At the r2SCAN level, a (0001)-oriented surface of Rh3Pt (space group P6_3/mmc) (6.6-Å-thick slab) shows a work function Φ of 5.37 eV.

According to AM05, a (11-20)-oriented surface of Sr2NiCuP2 (space group P-6m2) (7.9-Å-thick slab) has a work function Φ of 2.81 eV.

At the LDA level, the (10-10) surface of Zr6CN2 (space group P-31m) (19.6 Å film) shows a work function Φ of 3.27 eV.

According to HSE06, the (100) surface of ZrAu3 (space group Pmmn) (9.6 Å film) has a work function Φ of 4.64 eV.

At the PBEsol level, the (110) surface of PaCl4 (space group I41/amd) (11.7 Å film) (remark: doubtful) shows a work function Φ of 5.01 eV.

According to HSE06, a (100)-oriented surface of PdNi4Cu4 (space group I4/mmm) (7.6-Å-thick slab) (remark: doubtful) has a work function Φ of 4.04 eV.

According to PBEsol, a (100)-oriented surface of Sr2Cu2CoO2S2 (space group I4/mmm) (7.6-Å-thick slab) has a work function Φ of 3.88 eV.

At the SOGGA level, a (100)-oriented surface of Y4BiTe3 (space group I4/mmm) (15.3-Å-thick slab) shows a work function Φ of 3.20 eV.

At the HSE06 level, the (101) surface of YbCuSb2 (space group P4/nmm) (11.7 Å film) shows a work function Φ of 4.78 eV.

At the PBEsol level, a (110) film of FeSi (about 14 Å thick, with Ru for the outermost Fe) shows a work function Φ of 4.96 eV.

According to r2SCAN, a (110)-oriented surface of Ta4Mo5 (space group I4/mmm) (6.8-Å-thick slab) has a work function Φ of 4.75 eV.

According to HSE06, the (010) surface of IrPdSi2 (space group P21/m) (3.5 Å film) has a work function Φ of 4.73 eV.

According to r2SCAN, a (10-10)-oriented surface of VCu2 (space group P6/mmm) (10.7-Å-thick slab) has a work function Φ of 5.15 eV.

At the PBEsol level, a film, in (100) orientation, of Pt2Pd2Sn (~9 Å slab cut parallel to {100} of the tetragonal parent structure, with Co occupying the outermost Pd sites) shows a work function Φ of 4.70 eV.

At the BEEF-vdW level, a (110)-oriented surface of CaBi (space group P4/mmm) (7.9-Å-thick slab) shows a work function Φ of 3.45 eV.

At the HSE12+SOC level, a (110)-oriented surface of Ta4Rh (space group I4/m) (15.1-Å-thick slab) shows a work function Φ of 4.06 eV.